Calculated properties

Q: What does r2SCAN with semicore states give for an O atom (bonded to 1 In and 3 Zn at 1.93 to 2.13 Å) in amorphous 1:1:2 indium-gallium-zinc oxide (pristine structure from quench run 1) (remark: such values missed their lab check; a learned potential made the glass)?
A: The nuclear quadrupole coupling constant C_Q of ¹⁷O is -2.33 MHz.

Q: What does r2SCAN-D4//ωB97X-D3(BJ) give for the gas-phase protolysis Rh(CH2CHCHCH2)Cp + N2H4 → Rh(CH2CHCHCH2)(NH2NH) + CpH (remark: the same calculation in ωB97M-V missed its lab check on transition metals' reaction enthalpies)?
A: The 298 K reaction enthalpy is 129.0 kJ/mol.

Task: estimate the HSE06 (relaxed in HSE06) result for one added water molecule (whole or as two hydroxyls) in amorphous In-Ga oxide (In:Ga = 2:1) (at a site beside a void where it rests at charge 0 as two hydroxyls, with O bonded to In at 2.16 Å, In at 2.20 Å, In at 2.46 Å, and O bonded to Ga at 2.07 Å, Ga at 2.09 Å, In at 2.38 Å, Fermi level at the conduction band minimum, against water vapour) (remark: a learned potential made the glass; not checked against measurements, and a related check on crystals missed; without dispersion; one site in one model).
Answer: E$_f$ (q = 0) -1.30 eV

Task: estimate the transition-state theory on optB88-vdW//r2SCAN+rVV10 result for (cyclopentadienyl)tris(dimethylamido)hafnium adsorbed on a full inhibitor layer of 1,2,4-triazole (bound by triazole → C2H3N3*; 2.7 per nm²) on bare W(110) (1.48 nm² cell, gas at 10 Pa) (remark: not checked against measurements; with estimated vibrations).
Answer: log₁₀ of the equilibrium fractional surface coverage of the undissociated molecule at 250 °C, reactions excluded -2.9

Q: What does PBEsol ΔSCF on r2SCAN geometries give for a gallium dopant on a silicon site neighboring an antimony dopant on a silicon site (Ga$_{Si}$–Sb$_{Si}$) in zinc-blende SiGe (an ordered alloy, charge 0, atom: Sb with 4 Ge at 2.61 to 2.62 Å, part of the defect) (remark: such values missed their lab check, which had only other elements; one k-point can split like atoms by about 0.3 eV)?
A: The Sb 3d core-level binding energy shift relative to substitutional Sb on the Si site in charge state +1 is -0.28 eV.

Task: estimate the ωB97M-V/SMD//B3LYP-D4 result for the second TS of hydrolytic Si–Ge bond scission by H2O in aqueous Si(GeH$_3$)$_3$-GeH$_3$ (a molecular model of SiGe) (3 further explicit waters, in pure water, direct path with no adduct; at this point: 2 H transfers).
Answer: partial charge on the central Si from IAO population analysis 0.62 e and leaving-germanium IAO charge -0.11 e

Task: estimate the PBEsol on rescaled r2SCAN geometries result for one C atom captured by the Ru monovacancy in ruthenium monoaluminide (RuAl) (Pm-3m) (C adjacent to 2 Al and 3 Ru, including the cost of creating the vacancy, CH$_4$ as C source with H$_2$ as by-product, elemental reservoir for the removed Ru) (remark: not checked against measurements; a site further from the vacancy may bind it more).
Answer: solution energy E$_{sol}$ excluding zero-point energy 4.34 eV and ZPE-corrected solution energy (ZPE from r2SCAN) 3.81 eV

Q: What does HSE06 hybrid DFT give for wurtzite BeO containing 16.7 at.% magnesium relative to total cations (zero stress, one Be$_{40}$Mg$_8$O$_{48}$ special quasirandom structure (SQS), single-domain) (remark: not checked against measurements)?
A: The elastic stiffness constant C$_{11}$ is 370 GPa, the elastic stiffness constant C$_{12}$ is 131 GPa, the elastic stiffness constant C$_{13}$ is 113 GPa, the elastic stiffness constant C$_{33}$ is 361 GPa and the elastic stiffness constant C$_{44}$ is 119 GPa.

Q: What does PBEsol at r2SCAN's lattice give for a hydrogen interstitial neighboring a hydrogen interstitial (H$_{i}$–H$_{i}$) in alpha-aluminium oxide (R-3c) (charge +2, C1 symmetry, local vibrational mode: the 2nd highest of 6, mainly a stretch of O-H) (remark: rough, as the stretch pulls hard on its neighbours)?
A: The harmonic frequency is 2953 1/cm.

Q: What does r2SCAN meta-GGA give for an ordered alloy formed by replacing 1 out of every 16 Si atoms with Ti in elemental silicon (Si) (Fd-3m) (F-43m Si$_{15}$Ti cell, zero net charge, (111)[11-2] shear deformation with all other strains free to relax) (remark: the structure may change to another form before the highest stress)?
A: The τ$_{true}$ at shear strain γ = 28% is 5.99 GPa.

Task: estimate the r2SCAN-D4//ωB97X-D3(BJ) result for the gas-phase electron-impact dissociative ionization e + RuO$_2$H → Ru(O)H⁺ + O + 2e (remark: not checked against measurements; a ground state's spin is unsure).
Answer: thermodynamic threshold energy at 0 K 14.66 eV

Task: estimate the PBEsol (partly with r2SCAN force constants) + T-matrix and Boltzmann transport result for a phosphorus dopant on an antimony site (P$_{Sb}$) in gallium(III) antimonide (GaSb) (neutral defects, 1 × 10²⁰ cm⁻³, 300 K, RTA) (remark: the same calculation in r2SCAN missed its lab check; the host's gap nearly or wholly closes in this functional).
Answer: ν at 50% cumulative κ$_L$ 1.1 THz and phonon mean free path ℓ at which the normalised accumulated κ is 50% 450 nm

Task: estimate the LC-ωPBE result for a Si3≡Si• dangling bond near the Al$_2$O$_3$/Si(001) interface (0.5 Å into the Si from interface 2, the lower (001) face of Si against Al2O3, total charge 0, reaction: Si• + HF → Si-F + H) (remark: one path at one site in one model; the released atom ends up bonded, not free; an end point may not be fully relaxed; not checked against measurements).
Answer: energy of the separated products relative to the separated reactants 0.03 eV

Task: estimate the r2SCAN+rVV10 result for a free-standing (110) film of 3 cation layers cut from cubic (Fm-3m) ZrO2 (bare, held to its symmetry) (remark: not checked against measurements).
Answer: energy of the parent bulk crystal relative to the bulk monoclinic (P21/c) phase 138.1 meV per cation

Task: estimate the r2SCAN meta-GGA result for the 14 non-hydroxyl O atoms (those within 4 Å of the defect) at interstitial H (charge +1; as a hydroxyl; nearest metals Ga at 2.4 Å, Ga at 2.4 Å, Ga at 2.7 Å, Ga at 2.8 Å and Ga at 3.0 Å) in amorphous In-Ga-O with In:Ga = 1:2 (remark: not checked against measurements; a learned potential made the glass; includes a lasting rearrangement of the glass; without the cell's charged background, about 0.2 eV higher per unit of positive charge).
Answer: mean initial-state chemical shift in O 1s binding energy with respect to the same sites in the defect-free host -0.01 eV

Task: estimate the r2SCAN+rVV10 result for Ca-substituted Pbca HfO$_2$ (antipolar orthorhombic), Ca/(all cations) = 3.12%, compensating O vacancy site fraction = 1.56% (in-plane lattice fixed to the polar phase's (001) plane at -2% biaxial strain, most stable orientation of this phase, one Hf$_{31}$CaO$_{63}$ special quasirandom structure) (remark: not checked against measurements).
Answer: energy relative to the polar orthorhombic Pca2_1 film -49.7 meV per formula unit

Q: What does spin-polarized r2SCAN+rVV10 on geometries relaxed without spin give for a shorted capacitor of tetragonal (P42/nmc) ZrO2 (100) between Ti-ended TiN(111) electrodes (8 cation planes thick, clamped to the polar phase's lattice, pseudocubic indices, fourfold axis in the plane along the polar phase's long axis, rock-salt TiN strained to fit the film, abrupt single-domain model) (remark: the same calculation in HSE06 missed its lab check; a band edge is near the Fermi level in r2SCAN+rVV10, so carriers may spill into the film)?
A: The (φ$_n$,top + φ$_n$,bottom)/2 is 0.27 eV and the mean VBO of the two electrode interfaces (E$_F$ − E$_V$) is 4.38 eV.

Q: What does r2SCAN meta-GGA give for a lanthanum interstitial (La$_{i}$) in lanthanum disilicide (LaSi$_2$) (I4$_1$/amd) (remark: not checked against measurements; its lowest form is La on Si's site plus Si interstitial; a lower path may exist)?
A: The activation volume of migration in the basal plane is -0.3 Å3, the harmonic TST attempt frequency (Vineyard) for basal-plane hops is 66 THz and the magnitude of the imaginary frequency at the saddle point for basal-plane migration is 0.7 THz.

Q: What does rev-vdW-DF2//r2SCAN+rVV10 give for MeOH adsorbed on hydroxylated hexagonal La2O3(0001), with 10.0 OH per nm² (undissociated, 0.83 molecules/nm²) (remark: not checked against measurements; one of several forms of this termination; the surface is metastable, as it has a lower form; a bond of the surface opens)?
A: The E$_{ad}$ (negative values indicate attraction to the surface) is -0.96 eV.

Task: estimate the ωB97M-V//ωB97X-D3(BJ) result for gaseous Ti(OMe)3(SMe) (name: (methanethiolato)trimethoxotitanium) (remark: not checked against measurements).
Answer: vertical ionization energy 8.32 eV, IP_ad 7.78 eV, AEA 1.05 eV and vertical detachment energy of the anion 1.71 eV

Task: estimate the HSE06 hybrid DFT result for Cl on O's site in a stack of monoclinic HfO2(010) between TiN(001) electrodes with 7.5 more O per nm² (9.6 Å from the electrode's outer plane at interface 1, in the monoclinic HfO2, at a site bonded to 3 Hf, 9.4×10¹³ per cm²) (remark: one site in one model; not checked against measurements).
Answer: defect formation energy for electrons exchanged with the electrode Fermi level, with respect to Cl$_2$ and O$_2$ molecules 4.68 eV

Task: estimate the r2SCAN+rVV10 result for Zn and Zr co-doped wurtzite GaN (16.7% and 16.7% of cation sites, respectively) ((0001) thin film under -2% biaxial strain, one quasirandom Ga$_{32}$Zn$_8$Zr$_8$N$_{48}$ supercell) (remark: not checked against measurements).
Answer: longitudinal wave velocity along the c axis at constant electric displacement 7.27 km s⁻¹

Q: What does r2SCAN+rVV10 give for an O atom (in C5H13O2Si; bonded to C and Si; one of 2 alike) of the adsorbed product of the step N-H* + Si(nPr)(OMe)3 → N-Si(nPr)(OMe)2* + MeOH on β-Si3N4(0001) with 6.0 NH2 and 6.0 NH per nm² (coverage 0.67 per nm²) (remark: the product may have lower forms)?
A: The O-C bond distance is 1.42 Å, the O-Si bond distance is 1.64 Å and the height above the topmost non-hydrogen atom of the adsorbate-free surface is 2.5 Å.

Q: What does ωB97M-V/C-PCM//B3LYP-D4 give for the splitting of the Si–Si bond of the SiGe model cluster SiH(GeH$_3$)$_2$-SiH$_3$ in water with HF$_2$⁻ as the etching species (associative pathway, second alternative to the lowest one located, 3 additional explicit waters, etchant concentration 1 mol/L) (remark: this method missed its lab check)?
A: The maximum Gibbs energy rise from the reactants or any minimum to a later transition state at 25 °C is 122.0 kJ/mol.

Q: What does r2SCAN+SOC give for rock-salt yttrium monotelluride (Fm-3m) (geometry optimized at the r²SCAN level) (remark: without dispersion, so weakly bound layers or chains may lie too far apart; the lattice has imaginary phonons at 295 K in one or more functionals)?
A: The specific Sharvin conductance, (001) plane is 0.554 ×10¹⁵ S/m², the specific Sharvin conductance, (110) plane is 0.621 ×10¹⁵ S/m² and the specific Sharvin conductance, (111) plane is 0.652 ×10¹⁵ S/m².

Q: What does BEEF-vdW on rev-vdW-DF2 geometries give for an ordered monolayer of the carboxylic acid C3H6O2 (R-COOH → RCOO* + ½ H2, R = ethyl) on bare Co(0001) substrate (5.44 molecules/nm², 2 per cell) (remark: not checked against measurements)?
A: The reaction energy per molecule relative to the uncoated surface and gas-phase molecules (negative = favorable) is -0.72 eV and the work function Φ of the uncoated substrate is 5.14 eV.

Task: estimate the PBE0-D3(BJ)//ωB97X-D3(BJ) result for gaseous Nb(NEt2)2⁺ (triplet, rearranged, cation of: bis(diethylamido)niobium) (remark: the singlet is spin-contaminated, so the true gap is probably about twice this).
Answer: triplet-to-singlet electronic energy change 0.14 eV

Task: estimate the ωB97M-V/SMD//B3LYP-D4 result for H$_3$O⁺-mediated Si–N hydrolysis in the SiN_x cluster model Si(NH$_2$)(OH)$_2$-NH$_2$ in aqueous acid (associative attack at 1 molar etchant, with 3 more water molecules included explicitly) (remark: this method missed its lab check; the change with temperature is unreliable; ωB97M-V's Si-N barriers are far below those from measured etch rates).
Answer: maximum Gibbs energy rise from the reactants or any minimum to a later transition state at 80 °C 28.4 kJ/mol, base-10 logarithm of the per-bond Eyring rate in s⁻¹ at 80 °C and an etchant concentration of 1 mol L⁻¹ 8.7, maximum Gibbs energy rise from the reactants or any minimum to a later transition state at 160 °C 28.3 kJ/mol and base-10 logarithm of the per-bond Eyring rate in s⁻¹ at 160 °C and an etchant concentration of 1 mol L⁻¹ 9.5

Task: estimate the rev-vdW-DF2 on r2SCAN+rVV10 geometries result for one Cl2 molecule in BPSG dielectric containing three boron and two phosphorus atoms per 14 silicon atoms (represented by Si$_{28}$B$_6$P$_4$O$_{75}$) (deepest energy well in a single cell, centered 3 Å from the closest atom of the undisturbed matrix, with a closest contact of 2.94 Å between Cl and O) (remark: not checked against measurements; the glass is a bond-switching model).
Answer: dissolution energy (referenced to the free gas, negative if favorable) -0.55 eV

Task: estimate the r2SCAN meta-GGA result for a platinum dopant on a molybdenum site (Pt$_{Mo}$) in moly disilicide (MoSi$_2$) (I4/mmm).
Answer: relaxation volume in a 225-site supercell 2.1 Å3, separation between the defect atom and its nearest Si neighbour 2.66 Å and QTAIM charge of the Pt defect atom -1.20 e

Task: estimate the TASK on r2SCAN geometries result for nitrogen-doped 3C-SiC (F-43m) with [N_Si] = 7.6×10²⁰ cm⁻³ (1.56% of that sublattice) (ordered neutral dopants, r2SCAN lattice parameters of the pristine host, site symmetry 3m, spin-orbit coupling neglected) (remark: not checked against measurements; other states lie between the host-like edges).
Answer: computed doping-induced band gap change between the host-like band edges 0.050 eV

Task: estimate the a collision-limit estimate on ωB97M(2)//PBE0-D3(BJ) result for the gas-phase reaction Zn(SiCl3)Cl → ZnCl + SiCl3 (remark: not checked against measurements).
Answer: log₁₀ of the upper-bound high-pressure-limit rate coefficient in s⁻¹ at 200 °C -14.7, log₁₀ of the upper-bound high-pressure-limit rate coefficient in s⁻¹ at 300 °C -8.9 and log₁₀ of the upper-bound high-pressure-limit rate coefficient in s⁻¹ at 400 °C -4.8